Calculated properties

compound; space group; system; functional; remark; result
amorphous SiO2 with 4.1 OH per 100 Å² of surface; -; "reaction O-[C3H9Si]* + HfCp(OMe)3 → O-Hf(C5H5)(OMe)2* + [C3H9Si]OMe (HfCp(OMe)3 = (cyclopentadienyl)trimethoxohafnium) at a full inhibitor layer of (dimethylamino)trimethylsilane (bound by SiMe3(NMe2) + H* → SiC3H9* + C2H7N; 2.8 per nm²), at a gas pressure of 10 Pa, in a 1.45 nm² simulation cell"; transition-state theory on optB88-vdW//r2SCAN+rVV10; "not checked against measurements; one patch of a glass that a learned potential made; the slab has a lower form; with estimated vibrations"; "log10 of the site-normalized net reaction rate in s⁻¹ at 150 °C, with competing channels neglected -16.2; log10 of the site-normalized net reaction rate in s⁻¹ at 250 °C, with competing channels neglected -14.5; log10 of the site-normalized net reaction rate in s⁻¹ at 350 °C, with competing channels neglected -13.3"
C on Sn's site in free-standing monolayer 1T-SnS2; -; -; r2SCAN+rVV10; such values missed their lab check; "(0/−1) defect level above the top of the valence band 2.16 eV; (0/−1) defect level below the bottom of the conduction band -0.21 eV; (0/-1) charge transition level relative to the vacuum level -4.95 eV; (−1/−2) defect level above the top of the valence band 2.57 eV; (−1/−2) defect level below the bottom of the conduction band -0.62 eV; (-1/-2) charge transition level relative to the vacuum level -4.54 eV"
gas-phase electron-impact dissociative ionization e + SbHCl → SbH⁺ + Cl + 2e; -; -; B2GP-PLYP-D3(BJ)//ωB97X-D3(BJ); not checked against measurements; 0 K thermochemical threshold energy 11.67 eV
clean Ge(001)-(2×1) surface; -; reaction H2O(g) → OH* + H* (dissociative adsorption) at neighbouring atoms of two dimers in one row (bare Ge and bare Ge), in-plane supercell area 2.56 nm²; HSE06-D3(BJ)//r2SCAN+rVV10; r2SCAN+rVV10 missed its lab check on barriers; "activation barrier relative to the adsorbed state 0.96 eV; apparent activation energy (TS relative to the separated reactants) 0.39 eV; reverse activation energy 1.26 eV"
gas-phase electron-impact dissociative ionization SnHI3 + e⁻ → I⁺ + SnHI2 + 2e⁻; -; -; r2SCAN-D4//ωB97X-D3(BJ); not checked against measurements; 0 K thermochemical threshold energy 12.77 eV
InAs; F-43m; C on As's site at the antiphase boundary on (110), after sliding sideways from the ideal structure, charge -1; DFT (r2SCAN); "not checked against measurements; the reference site may not be converged"; "ΔE_seg (site adjacent to the fault plane, nearest position, negative = segregation favored) -0.039 eV; segregation energy at the lowest-energy site near the fault (negative = bound) -0.061 eV"
interstitial O2 molecule in amorphous In-Ga-Zn oxide (In:Ga:Zn = 5:1:6); -; averaged over sites bordering voids; HISS; "a learned potential made the glass; not checked against measurements, and a related check on crystals missed"; effective two-electron correlation energy (U_eff) 0.50 eV
corundum (Al2O3); -; Ir interstitial defect (Ir_i), total magnetic moment 0 μB for q = +3 and 1 μB for q = +2, metastable configuration at q = +2; HISS + one-dimensional multiphonon theory with HSE06 coupling; "the same atoms are lower as another defect; from an extrapolated curve; other routes probably dominate; such values missed their lab check badly, and real capture can be far faster"; direct nonradiative multiphonon electron capture cross section at T = 300 K, initial charge state +3 5e-18 cm²